Compound	Symmetry	System	Method	Remark	Result
Ag₂SiTe₃(010) slab	Cmc2₁	3.8 Å film	HSE06 hybrid DFT	-	theoretical direct gap Eg,dir 2.243 eV
Cs₂UBr₆	Fm3̄m	-	MACE-MPA-0 (machine-learned potential)	-	volume 42.2 A^3/atom
V₄C₂PS	P6̄m2	-	DFT-LDA	doubtful: it includes the strain energy of another functional's geometry	formation enthalpy -0.87 eV per atom
Sr₂FeAs₂O₆	C2/m	neutral point defect V_{O} (3-fold site), 33-atom cell	HSE06 hybrid DFT	doubtful	theoretical max. energy gap near EF 2.415 eV
Li₃NbO₄(110) slab	Pmn2₁	8.5 Å film	SevenNet-0 (machine-learned potential)	-	E_surf 0.48 J/m^2
ZrTa₃Al₂C₂(112̄0) slab	P3m1	7.8 Å film	DFT (PBEsol)	-	vacuum work function 3.54 eV
WCr₃	-	(110)-cut slab, about 8 Å thick, with Fe for the outermost Cr	DFT (PBEsol)	-	electronic DOS in a window of about ±0.2 eV centered on the Fermi energy 1.069 states/eV per atom; spin polarization ratio near the Fermi energy 1.05 %; max. atomic spin moment ms 2.695 Bohr magnetons
CaMnIn₄Se₈	R3m	-	DFT-LDA	-	electronic DOS in a window of about ±0.4 eV centered on the Fermi energy 0.153 states/eV per atom; spin polarization ratio near the Fermi energy 70.74 %; max. atomic spin moment ms 4.570 Bohr magnetons
rock-salt SrS(110) slab	-	8.4 Å film	rVV10	-	electron affinity 2.32 eV
WRh(100) slab	Pmma	6.6 Å film	r2SCAN meta-GGA	-	vacuum work function 4.97 eV
HfZrMoZn(110) slab	F4̄3m	7.0 Å film	r2SCAN meta-GGA	-	electronic DOS in a window of about ±0.2 eV centered on the Fermi energy 1.038 states/eV per atom
Ga₂NP	Pmc2₁	-	HSE06 hybrid DFT	-	theoretical direct gap Eg,dir 1.043 eV